Relaxed structures from a DFT study of interstitial H in amorphous Ga-Sn-Zn oxide (Ga:Sn:Zn = 1:2:4)

They can include metastable forms and reference structures, such as a clean host or a free molecule. Learned potentials proposed many of the starting structures, and made any amorphous part.

A periodic cell (Ga10HO95Sn20Zn40, charge +1), relaxed in r2SCAN:
166
Lattice="12.6752 0 0 0 12.6752 0 0 0 12.6752" pbc="T T T"
O 11.935 1.321 0.18
O 1.703 8.912 0.168
O 8.976 1.588 0.316
O 5.011 5.958 0.287
Zn 12.388 8.871 0.322
Zn 5.621 11.455 0.344
Ga 8.701 12.492 0.252
Sn 8.13 8.379 0.482
O 6.257 8.977 0.474
O 4.308 0.394 0.685
O 5.888 2.967 0.74
O 0.416 3.718 0.796
Zn 2.417 3.705 1.018
Ga 7.737 2.736 1.064
O 2.311 5.751 1.119
O 12.278 10.728 1.116
O 9.94 8.802 1.248
Zn 2.482 12.404 1.191
O 10.677 5.506 1.312
Sn 0.117 5.71 1.29
Ga 12.514 2.144 1.685
O 8.639 11.414 1.736
Ga 4.002 6.386 1.755
Zn 10.472 10.691 1.836
O 12.232 7.567 2.007
Zn 2.187 9.192 1.978
O 6.882 0.888 2.067
O 1.314 1.125 2.101
Sn 5.066 1.745 2.096
O 8.065 7.192 2.284
O 3.83 8.163 2.326
Zn 5.599 9.066 2.265
O 5.754 11.023 2.432
O 3.394 2.922 2.53
O 8.453 3.48 2.606
Sn 10.086 7.265 2.574
O 2.527 11.045 2.563
Zn 10.263 4.162 2.872
O 11.559 2.659 3.14
O 4.904 5.679 3.166
Sn 7.472 11.977 3.236
O 0.466 5.476 3.358
Zn 6.715 6.304 3.542
O 10.823 11.643 3.502
Zn 4.177 11.308 3.621
O 4.104 0.612 3.663
Sn 2.288 1.49 3.787
O 5.755 2.742 3.829
O 1.429 8.838 3.788
Zn 10.588 0.85 3.931
O 10.445 5.854 3.938
Sn 0.077 7.41 4.023
O 5.928 8.238 4.004
O 10.927 8.571 4.001
Zn 1.105 10.838 3.983
Zn 4.275 4.158 4.101
O 8.342 10.166 4.139
O 8.624 0.861 4.256
Sn 7.753 3.024 4.416
Zn 3.841 8.341 4.372
Zn 0.187 3.862 4.492
O 1.998 3.107 4.841
O 1.519 12.637 4.798
O 7.395 5.039 4.919
Sn 10.426 10.31 4.946
O 6.466 12.227 5.024
Zn 5.331 1.186 5.185
O 9.594 3.442 5.224
O 3.845 10.208 5.185
Sn 7.16 9.028 5.326
O 11.566 1.18 5.54
Zn 9.337 5.432 5.466
O 12.435 10.707 5.484
O 3.058 7.062 5.559
O 8.428 7.504 5.669
O 4.246 4.545 6.033
O 0.044 7.199 5.972
O 7.006 2.157 6.071
H 2.46 7.614 6.11
Sn 8 0.2 6.248
O 12.162 3.833 6.285
O 9.366 11.404 6.266
Sn 0.245 12.657 6.417
Ga 10.629 2.503 6.466
Zn 2.782 2.985 6.672
O 5.674 7.548 6.748
Zn 0.101 9.087 6.708
O 4.37 1.821 6.753
Zn 5.729 3.506 6.828
Ga 4.273 6.264 6.788
Zn 7.257 6.323 6.782
Zn 12.001 5.713 6.854
O 10.79 9.209 6.921
O 6.848 10.004 6.958
Sn 3.249 10.598 7.035
O 9.332 1.337 7.22
O 1.954 8.973 7.208
O 1.134 1.601 7.276
Zn 9.633 7.745 7.3
O 10.046 5.758 7.35
O 1.581 11.584 7.483
O 6.217 5.151 7.825
Zn 10.241 10.816 7.888
O 11.698 12.132 7.974
O 7.015 0.126 8.068
O 4.214 11.95 8.143
Sn 0.318 3.085 8.265
O 2.182 3.92 8.265
O 10.982 2.759 8.431
O 3.416 6.611 8.402
O 8.069 7.71 8.437
Sn 6.259 8.752 8.431
Sn 4.996 1.058 8.541
Zn 8.157 2.067 8.532
O 4.221 9.399 8.465
O 6.265 2.634 8.728
O 12.371 5.035 8.725
Zn 1.665 5.668 9.048
Sn 2.515 8.409 9.114
Sn 10.394 4.722 9.217
Zn 0.699 11.581 9.233
Zn 10.629 0.468 9.332
O 8.529 3.924 9.385
Ga 6.723 4.321 9.357
O 0.823 7.404 9.378
O 9.383 11.109 9.569
O 6.461 10.308 9.739
O 3.621 1.861 9.792
Zn 4.615 11.038 9.863
O 1.943 10.207 9.962
Sn 7.496 12.01 9.968
O 8.853 1.014 10.106
Zn 4.473 6.24 10.132
O 5.972 7.611 10.098
O 0.808 2.741 10.229
O 5.57 0.22 10.33
Ga 2.586 3.301 10.307
O 10.242 6.428 10.296
Zn 8.434 7.453 10.291
O 12.178 12.487 10.423
Zn 11.95 7.395 10.539
O 2.75 5.137 10.679
O 5.741 4.812 10.76
O 3.364 7.864 10.923
O 10.67 3.817 11.107
Ga 10.057 10.182 11.061
O 11.616 9.244 11.184
Zn 9.085 2.608 11.28
O 8.611 9.137 11.37
Zn 5.176 8.688 11.507
Zn 4.233 1.182 11.55
Zn 12.262 2.884 11.639
Ga 2.391 10.225 11.757
O 4.26 10.501 11.776
Zn 2.117 6.716 11.903
O 7.282 11.845 11.996
O 3.222 2.886 12.141
O 8.246 6.672 12.131
Zn 9.767 5.296 12.229
O 0.173 6.57 12.162
O 1.66 11.901 12.214
Zn 4.691 4.116 12.281
O 10.231 11.617 12.256
Sn 12.287 12.09 12.334
O 8.174 4.035 12.427
Zn 6.808 5.456 12.396

A periodic cell (Ga10HO95Sn20Zn40, charge +1), relaxed in HSE06:
166
Lattice="12.6752 0 0 0 12.6752 0 0 0 12.6752" pbc="T T T"
O 11.952 1.323 0.181
O 1.714 8.938 0.187
Ga 8.701 12.494 0.239
O 8.949 1.59 0.297
O 5.01 5.943 0.299
Zn 12.409 8.889 0.325
Zn 5.621 11.479 0.344
Sn 8.132 8.352 0.473
O 6.271 8.941 0.48
O 4.313 0.409 0.692
O 5.885 2.958 0.742
O 0.414 3.729 0.804
Zn 2.417 3.698 1.018
Ga 7.73 2.738 1.063
O 2.315 5.747 1.131
O 12.258 10.742 1.113
Zn 2.487 12.41 1.198
O 10.685 5.509 1.308
Sn 0.117 5.717 1.296
O 9.907 8.805 1.263
Ga 12.521 2.152 1.684
O 8.649 11.462 1.748
Ga 4.004 6.385 1.761
Zn 10.458 10.689 1.85
O 12.207 7.566 2.001
Zn 2.212 9.199 1.999
O 6.863 0.888 2.08
O 1.321 1.141 2.107
Sn 5.064 1.754 2.104
O 8.076 7.171 2.268
O 3.843 8.159 2.349
Zn 5.608 9.069 2.265
O 5.764 11.023 2.441
O 3.399 2.913 2.529
O 8.45 3.46 2.61
Sn 10.085 7.262 2.562
O 2.537 11.058 2.576
Zn 10.259 4.158 2.87
O 11.57 2.664 3.133
O 4.908 5.689 3.172
Sn 7.471 11.992 3.237
O 0.458 5.503 3.351
Zn 6.725 6.3 3.543
O 10.831 11.63 3.517
Zn 4.181 11.317 3.635
O 4.101 0.624 3.674
Sn 2.289 1.481 3.787
O 5.761 2.745 3.827
O 1.381 8.854 3.773
Zn 10.585 0.836 3.947
O 10.438 5.862 3.922
Sn 0.054 7.425 4.01
O 5.953 8.253 4.015
O 10.91 8.572 3.995
Zn 1.097 10.849 3.989
Zn 4.292 4.164 4.106
O 8.351 10.18 4.134
O 8.621 0.856 4.255
Sn 7.754 3.024 4.415
Zn 3.897 8.34 4.402
Zn 0.206 3.872 4.484
O 2.003 3.088 4.835
O 1.492 12.654 4.797
O 7.402 5.029 4.915
Sn 10.433 10.309 4.953
O 6.482 12.233 5.022
Zn 5.34 1.19 5.189
O 9.593 3.437 5.208
O 3.829 10.219 5.204
Sn 7.194 9.045 5.31
Zn 9.337 5.425 5.451
O 12.425 10.716 5.503
O 11.56 1.172 5.554
O 3.049 7.085 5.565
O 8.406 7.502 5.664
O 0.029 7.204 5.948
O 4.241 4.551 6.04
O 7.006 2.157 6.057
H 2.458 7.642 6.112
Sn 8.006 0.209 6.242
O 12.17 3.842 6.268
O 9.349 11.396 6.255
Sn 0.236 12.66 6.429
Ga 10.629 2.513 6.456
Zn 2.773 2.962 6.678
Zn 0.098 9.08 6.692
O 4.381 1.822 6.766
Zn 5.726 3.503 6.835
Zn 11.994 5.714 6.843
Ga 4.242 6.264 6.79
Zn 7.231 6.33 6.785
O 5.645 7.525 6.774
O 10.77 9.204 6.897
O 6.816 9.977 6.936
Sn 3.246 10.597 7.049
O 9.326 1.348 7.196
O 1.948 8.988 7.232
O 1.099 1.607 7.285
O 10.039 5.755 7.342
Zn 9.616 7.736 7.286
O 1.597 11.607 7.474
O 6.243 5.122 7.832
Zn 10.235 10.809 7.871
O 11.704 12.112 7.986
O 7.027 0.117 8.062
O 4.219 11.952 8.136
Sn 0.301 3.102 8.257
O 2.166 3.91 8.259
O 10.967 2.817 8.394
O 3.399 6.615 8.403
O 8.056 7.727 8.431
Sn 6.245 8.746 8.419
Sn 5.005 1.051 8.543
Zn 8.178 2.054 8.537
O 4.212 9.402 8.468
O 6.279 2.61 8.736
O 12.368 5.046 8.716
Zn 1.663 5.666 9.05
Sn 2.514 8.41 9.125
Sn 10.393 4.725 9.204
Zn 0.72 11.578 9.228
Zn 10.614 0.352 9.406
O 8.538 3.916 9.402
Ga 6.732 4.295 9.361
O 0.834 7.407 9.393
O 9.396 11.107 9.576
O 6.475 10.31 9.708
O 3.638 1.864 9.787
Zn 4.631 11.033 9.856
O 1.954 10.203 9.97
Sn 7.493 12.005 9.958
O 8.852 0.993 10.108
Zn 4.476 6.242 10.118
O 5.955 7.627 10.085
O 0.797 2.749 10.213
O 5.577 0.215 10.322
Ga 2.579 3.289 10.29
O 10.246 6.426 10.268
Zn 8.455 7.466 10.278
O 12.196 12.451 10.443
Zn 11.957 7.386 10.55
O 2.758 5.121 10.665
O 5.749 4.813 10.752
O 3.356 7.858 10.925
O 10.673 3.822 11.093
Ga 10.059 10.179 11.08
O 11.604 9.228 11.201
Zn 9.082 2.618 11.272
O 8.619 9.132 11.38
Zn 5.171 8.684 11.513
Zn 4.24 1.194 11.551
Zn 12.267 2.901 11.639
Ga 2.398 10.23 11.762
O 4.266 10.502 11.775
Zn 2.128 6.679 11.896
O 7.287 11.841 11.983
O 3.218 2.892 12.13
O 8.254 6.666 12.114
Zn 9.765 5.282 12.229
O 0.188 6.558 12.175
O 10.234 11.631 12.246
O 1.655 11.896 12.232
Zn 4.696 4.112 12.267
Sn 12.293 12.097 12.35
O 8.17 4.037 12.436
Zn 6.808 5.46 12.385

A periodic cell (Ga10HO95Sn20Zn40, charge -1), relaxed in r2SCAN:
166
Lattice="12.6752 0 0 0 12.6752 0 0 0 12.6752" pbc="T T T"
Zn 12.45 8.797 0.005
O 12.025 1.385 0.077
O 1.788 8.995 0.132
O 8.856 1.636 0.222
O 4.994 5.992 0.258
Zn 5.605 11.54 0.315
Ga 8.723 12.53 0.264
O 0.452 3.772 0.364
O 6.434 8.774 0.504
Sn 8.362 8.267 0.618
O 4.311 0.444 0.662
O 5.868 2.971 0.743
O 12.366 10.657 0.904
Zn 2.365 3.657 0.961
Ga 7.719 2.8 1.074
Zn 2.439 12.539 1.14
O 10.255 8.658 1.313
O 10.735 5.542 1.393
Sn 0.172 5.572 1.384
O 2.318 5.631 1.396
Ga 12.449 2.392 1.636
Zn 10.571 10.639 1.651
Ga 3.998 6.39 1.763
O 8.749 11.472 1.766
O 1.21 1.213 2.048
Zn 2.186 9.259 1.972
O 6.871 0.924 2.147
Sn 5.044 1.77 2.11
Zn 5.625 9.064 2.187
O 3.846 8.192 2.318
O 8.301 7.179 2.393
O 5.713 11.028 2.364
O 10.874 2.218 2.541
O 3.36 2.887 2.466
O 2.445 11.159 2.472
O 8.322 3.579 2.635
O 12.544 7.061 2.742
O 0.134 3.992 2.79
Sn 10.407 7.215 2.839
Zn 10.329 4.024 2.957
O 4.999 5.649 3.104
Sn 7.425 11.955 3.205
O 11.229 11.55 3.318
Zn 6.796 6.331 3.435
Zn 4.06 11.318 3.552
O 4.067 0.615 3.668
Zn 10.61 0.768 3.702
Sn 2.229 1.48 3.716
Zn 0.722 10.958 3.742
O 1.426 9.09 3.791
O 5.669 2.777 3.864
O 6.035 8.277 3.961
O 8.292 10.212 4.044
Zn 4.207 4.208 4.105
O 10.457 5.647 4.054
O 8.763 0.437 4.316
O 10.707 8.6 4.253
Sn 7.634 3.154 4.433
H 1.32 5.499 4.39
Sn 1.09 7.256 4.439
Zn 4.068 8.46 4.421
Zn 0.469 3.982 4.635
Sn 10.345 10.442 4.727
O 1.365 12.621 4.688
O 2.217 3.052 4.879
O 7.352 5.125 4.942
O 6.426 12.199 5.021
Zn 5.33 1.161 5.18
O 9.502 3.371 5.23
O 3.016 7.136 5.24
O 3.946 10.29 5.193
Sn 7.24 9.066 5.32
O 11.513 1.16 5.413
Zn 9.293 5.396 5.511
O 12.21 10.681 5.636
O 8.444 7.548 5.792
O 7.023 2.118 6.03
O 4.234 4.625 6.032
O 12.67 7.277 6.07
Sn 8.016 0.043 6.236
O 12.163 3.83 6.239
O 9.314 11.066 6.34
Ga 10.575 2.427 6.402
Sn 0.17 12.656 6.366
Ga 4.045 6.385 6.622
Zn 2.784 2.869 6.735
Zn 11.903 5.718 6.739
Zn 7.144 6.347 6.71
O 5.557 7.537 6.718
O 4.42 1.833 6.764
Zn 5.687 3.535 6.837
Zn 0.014 9.106 6.783
O 6.737 10.012 6.917
Sn 3.221 10.627 7.004
O 9.344 1.194 7.2
O 1.066 1.624 7.187
O 9.995 5.711 7.325
O 1.9 9.074 7.272
Zn 9.639 7.717 7.428
O 1.58 11.68 7.425
O 6.34 5.093 7.817
Zn 10.38 10.671 7.927
O 11.653 12.161 7.94
O 11.097 8.864 7.966
O 7.002 0.086 8.051
Sn 0.268 3.125 8.179
O 2.156 3.932 8.21
O 4.185 11.961 8.15
O 10.924 2.817 8.339
O 3.315 6.643 8.316
Sn 6.219 8.745 8.415
O 4.229 9.423 8.431
Sn 5.021 1.045 8.54
Zn 8.174 2.047 8.458
O 8.021 7.798 8.48
O 6.296 2.606 8.732
O 12.362 5.085 8.655
Zn 1.613 5.692 8.985
Sn 2.537 8.453 9.099
Sn 10.378 4.795 9.203
Zn 0.735 11.617 9.191
Zn 10.576 0.413 9.315
O 8.546 3.886 9.42
Ga 6.747 4.298 9.371
O 9.359 11.146 9.551
O 3.623 1.895 9.733
O 0.911 7.425 9.658
Zn 11.711 7.9 9.743
O 6.474 10.301 9.739
Zn 4.62 11.015 9.85
O 2.031 10.285 9.948
O 10.249 6.621 10.02
Sn 7.489 12.018 9.975
O 8.832 1.031 10.076
O 0.786 2.706 10.1
Zn 4.413 6.241 10.12
O 5.934 7.596 10.087
O 5.56 0.217 10.341
Ga 2.547 3.325 10.253
Zn 8.462 7.546 10.32
O 12.173 12.473 10.36
O 2.675 5.171 10.639
O 5.72 4.816 10.738
O 3.387 7.871 10.891
O 11.658 9.418 10.971
Ga 10.066 10.279 11.045
O 10.64 3.931 11.087
Zn 9.035 2.68 11.222
Zn 4.215 1.233 11.518
Zn 12.234 2.897 11.505
O 8.731 9.149 11.517
Zn 5.244 8.643 11.57
Zn 1.862 6.884 11.668
Ga 2.456 10.318 11.756
O 4.341 10.481 11.794
O 7.3 11.851 12.014
O 3.236 2.917 12.065
O 8.356 6.648 12.115
O 1.738 12.02 12.118
Zn 4.691 4.145 12.302
Zn 6.798 5.554 12.328
O 10.262 11.684 12.267
Sn 12.351 12.177 12.282
O 8.134 4.087 12.438
Zn 9.784 5.239 12.41
O 0.138 6.832 12.502

A periodic cell (Ga10HO95Sn20Zn40, charge -1), relaxed in HSE06:
166
Lattice="12.6752 0 0 0 12.6752 0 0 0 12.6752" pbc="T T T"
O 12.044 1.388 0.08
O 1.796 9.028 0.141
O 8.833 1.635 0.215
O 4.993 5.984 0.256
Zn 5.607 11.556 0.318
Ga 8.716 12.531 0.253
O 0.451 3.78 0.378
O 6.45 8.753 0.516
Sn 8.369 8.253 0.622
O 4.314 0.456 0.67
O 5.866 2.965 0.75
O 12.348 10.675 0.885
Zn 2.368 3.654 0.971
Ga 7.713 2.8 1.076
Zn 2.44 12.539 1.147
O 10.236 8.661 1.332
O 10.748 5.548 1.389
Sn 0.18 5.575 1.398
O 2.324 5.625 1.412
Ga 12.459 2.399 1.64
Zn 10.562 10.646 1.651
Ga 4.003 6.391 1.758
O 8.742 11.496 1.764
Zn 2.218 9.268 1.979
O 1.228 1.233 2.054
Sn 5.045 1.775 2.117
O 6.853 0.917 2.154
Zn 5.642 9.065 2.197
O 3.864 8.19 2.327
O 8.313 7.173 2.386
O 5.725 11.028 2.374
O 10.894 2.223 2.547
O 3.371 2.883 2.478
O 2.456 11.169 2.489
O 8.321 3.549 2.645
O 0.143 4.004 2.791
O 12.532 7.051 2.755
Sn 10.41 7.219 2.841
Zn 10.324 4.032 2.933
O 5.015 5.662 3.091
Sn 7.429 11.966 3.206
O 11.207 11.548 3.323
Zn 6.81 6.337 3.429
Zn 4.075 11.328 3.567
O 4.068 0.625 3.676
Zn 10.608 0.773 3.707
Sn 2.237 1.473 3.716
O 1.412 9.076 3.777
Zn 0.751 10.953 3.771
O 5.684 2.776 3.862
O 10.44 5.651 4.038
O 6.054 8.291 3.983
O 8.297 10.229 4.042
Zn 4.248 4.223 4.106
O 8.756 0.444 4.317
H 1.375 5.515 4.322
O 10.668 8.602 4.257
Sn 7.639 3.153 4.439
Sn 1.101 7.251 4.428
Zn 4.093 8.461 4.447
Zn 0.493 3.982 4.635
Sn 10.348 10.445 4.724
O 1.344 12.642 4.691
O 2.202 3.012 4.897
O 7.359 5.118 4.932
O 6.441 12.204 5.021
Zn 5.342 1.166 5.183
O 9.495 3.366 5.237
O 3.916 10.299 5.211
O 3.007 7.156 5.252
Sn 7.274 9.081 5.313
O 11.502 1.149 5.431
Zn 9.298 5.387 5.505
O 12.205 10.681 5.632
O 8.422 7.546 5.801
O 7.023 2.118 6.021
O 4.25 4.647 6.019
O 0.011 7.262 6.048
Sn 8.02 0.052 6.229
O 12.177 3.836 6.235
O 9.308 11.067 6.323
Ga 10.571 2.427 6.403
Sn 0.155 12.649 6.37
Ga 4.022 6.386 6.625
Zn 11.898 5.717 6.74
Zn 7.091 6.334 6.659
O 5.531 7.526 6.744
O 4.424 1.826 6.778
Zn 2.734 2.762 6.758
Zn 5.663 3.533 6.845
Zn 0.006 9.088 6.771
O 6.719 9.988 6.9
Sn 3.216 10.627 7.021
O 9.337 1.195 7.193
O 1.022 1.613 7.217
O 9.992 5.701 7.322
O 1.886 9.096 7.303
Zn 9.613 7.693 7.444
O 1.59 11.698 7.408
O 6.366 5.072 7.809
O 11.086 8.85 7.948
Zn 10.365 10.655 7.917
O 11.657 12.133 7.943
O 7.007 0.082 8.046
O 4.181 11.966 8.148
Sn 0.251 3.142 8.177
O 2.142 3.914 8.193
O 10.915 2.849 8.317
O 3.294 6.652 8.313
Sn 6.211 8.742 8.406
O 4.221 9.426 8.431
Sn 5.027 1.038 8.545
Zn 8.175 2.033 8.466
O 8.014 7.836 8.501
O 6.295 2.594 8.737
O 12.354 5.089 8.654
Zn 1.615 5.687 8.97
Sn 2.535 8.456 9.108
Sn 10.371 4.789 9.194
Zn 0.745 11.619 9.181
Zn 10.568 0.351 9.344
O 8.548 3.879 9.428
Ga 6.751 4.286 9.363
O 9.359 11.142 9.559
O 3.628 1.894 9.728
O 0.915 7.425 9.659
Zn 11.709 7.9 9.727
O 6.481 10.308 9.713
Zn 4.632 11.012 9.842
O 10.245 6.612 9.993
O 2.034 10.286 9.95
Sn 7.487 12.015 9.967
O 8.826 1.014 10.078
O 0.776 2.724 10.09
Zn 4.411 6.249 10.114
O 5.907 7.615 10.075
Ga 2.542 3.317 10.241
O 5.564 0.217 10.334
Zn 8.483 7.566 10.326
O 12.18 12.457 10.368
O 2.675 5.161 10.617
O 5.732 4.821 10.726
O 3.372 7.871 10.89
O 11.641 9.402 10.97
O 10.639 3.934 11.074
Ga 10.065 10.282 11.06
Zn 9.031 2.684 11.222
Zn 4.213 1.241 11.519
Zn 12.243 2.914 11.513
O 8.739 9.153 11.542
Zn 1.851 6.854 11.636
Zn 5.245 8.647 11.575
Ga 2.462 10.33 11.752
O 4.345 10.486 11.792
O 7.3 11.854 11.999
O 3.236 2.928 12.058
O 8.365 6.651 12.114
O 1.733 12.023 12.128
Zn 4.705 4.141 12.289
Zn 6.803 5.561 12.313
O 10.26 11.701 12.258
Sn 12.353 12.189 12.283
Zn 9.787 5.234 12.412
O 8.135 4.09 12.452
O 0.162 6.834 12.528
Zn 12.477 8.81 12.665

A periodic cell (Ga10O95Sn20Zn40), relaxed in r2SCAN:
165
Lattice="12.6752 0 0 0 12.6752 0 0 0 12.6752" pbc="T T T"
O 12.003 1.411 0.127
Zn 12.446 8.82 0.112
O 1.764 9.023 0.136
O 5.039 6.027 0.249
O 8.906 1.656 0.261
Zn 5.633 11.502 0.321
Ga 8.741 12.553 0.289
O 0.484 3.772 0.391
O 6.46 8.776 0.517
O 4.393 0.46 0.633
Sn 8.4 8.297 0.653
O 5.888 2.994 0.775
Zn 2.422 3.645 0.992
Zn 2.541 12.59 1.033
Ga 7.734 2.812 1.082
O 12.444 10.805 1.108
Sn 0.259 5.553 1.44
O 2.381 5.629 1.354
O 10.334 8.658 1.361
O 10.799 5.528 1.45
Ga 12.525 2.408 1.655
Zn 10.561 10.665 1.68
Ga 4.04 6.4 1.766
O 8.755 11.484 1.784
Zn 2.319 9.285 1.95
O 1.278 1.198 1.997
O 6.901 0.911 2.125
Sn 5.079 1.749 2.119
Zn 5.625 9.066 2.201
O 2.557 11.204 2.343
O 8.362 7.169 2.396
O 3.877 8.174 2.365
O 5.738 11.024 2.375
O 3.406 2.879 2.522
O 11.033 2.298 2.699
O 8.358 3.529 2.664
O 0.372 4.013 2.835
Zn 10.284 4.056 2.942
O 12.603 6.934 2.905
Sn 10.426 7.18 2.88
O 5.048 5.652 3.102
Zn 0.624 11.177 3.206
Sn 7.429 11.962 3.211
Zn 6.859 6.294 3.381
O 11.18 11.583 3.381
O 1.241 9.329 3.616
Zn 4.052 11.242 3.579
O 4.09 0.563 3.681
Zn 10.579 0.798 3.75
Sn 2.25 1.411 3.708
O 5.715 2.718 3.877
O 6.165 8.267 3.914
Zn 4.269 4.17 4.04
O 8.377 10.222 4.023
O 10.41 5.62 4.106
O 8.699 0.568 4.325
O 10.757 8.551 4.304
Sn 7.68 3.038 4.456
Sn 0.971 7.623 4.47
Zn 0.241 3.644 4.632
Zn 4.277 8.222 4.646
O 1.266 12.554 4.574
Sn 10.39 10.405 4.786
O 2.055 2.925 4.907
O 7.349 5.051 4.894
O 2.779 6.937 5.003
O 6.445 12.132 5.038
Zn 5.325 1.106 5.193
O 3.909 10.153 5.172
O 9.484 3.344 5.332
Sn 7.331 9.091 5.288
O 11.505 1.139 5.454
Zn 9.243 5.358 5.582
O 12.11 10.611 5.817
O 8.354 7.49 5.868
O 4.112 4.498 5.972
O 7.002 2.065 6.071
O 0.009 7.235 6.115
Sn 8.001 0.049 6.263
O 12.118 3.771 6.291
Sn 0.175 12.576 6.335
Zn 6.815 6.295 6.412
O 5.209 7.394 6.352
O 9.241 11.022 6.36
Ga 10.565 2.378 6.478
Ga 3.77 6.23 6.546
Zn 2.74 2.799 6.719
Zn 11.897 5.662 6.739
O 4.398 1.78 6.764
Zn 5.626 3.497 6.844
O 6.578 9.883 6.87
Zn 12.667 9.079 6.959
Sn 3.249 10.568 6.996
O 1.051 1.542 7.221
O 1.914 8.997 7.239
O 9.339 1.151 7.262
O 10.01 5.7 7.362
O 1.596 11.615 7.396
Zn 9.595 7.668 7.473
O 6.265 5.117 7.763
Zn 10.388 10.692 7.937
O 11.676 12.171 7.971
O 6.99 0.057 8.07
O 11.055 8.843 8.054
Sn 0.279 3.049 8.227
O 2.148 3.88 8.218
O 4.192 11.915 8.162
O 3.208 6.58 8.275
O 10.934 2.744 8.416
O 4.244 9.356 8.43
Sn 5.021 1.017 8.54
Zn 8.154 2.054 8.485
Sn 6.26 8.778 8.508
O 8.078 7.951 8.598
O 6.277 2.619 8.714
O 12.361 5.027 8.664
Zn 1.559 5.65 9.034
Sn 2.532 8.413 9.097
Sn 10.388 4.783 9.232
Zn 0.735 11.643 9.188
Zn 10.596 0.474 9.31
Ga 6.739 4.337 9.311
O 8.537 3.909 9.408
O 9.377 11.171 9.585
O 3.638 1.878 9.74
O 0.896 7.418 9.702
Zn 11.711 7.925 9.825
O 6.477 10.325 9.779
O 2.035 10.267 9.916
Zn 4.611 11.01 9.875
Sn 7.508 12.037 10.004
O 8.823 1.055 10.105
Zn 4.384 6.201 10.114
O 10.292 6.599 10.082
O 5.886 7.566 10.08
O 0.806 2.673 10.151
O 5.581 0.218 10.347
Ga 2.567 3.304 10.268
Zn 8.568 7.577 10.383
O 12.155 12.456 10.397
O 2.675 5.152 10.644
O 5.749 4.819 10.725
O 3.374 7.843 10.897
O 10.646 3.932 11.116
O 11.692 9.441 11.078
Ga 10.106 10.326 11.071
Zn 9.035 2.696 11.243
Zn 4.299 1.271 11.511
Zn 12.239 2.906 11.537
Zn 5.219 8.581 11.615
O 8.784 9.189 11.574
Zn 1.848 6.904 11.704
Ga 2.445 10.314 11.728
O 4.337 10.453 11.803
O 7.329 11.865 12.035
O 3.284 2.923 12.084
O 1.739 12.023 12.073
O 8.407 6.673 12.155
Zn 4.731 4.169 12.312
Zn 6.838 5.576 12.291
Sn 12.376 12.214 12.324
Zn 9.832 5.26 12.441
O 10.307 11.675 12.355
O 8.169 4.111 12.467
O 0.153 6.851 12.605
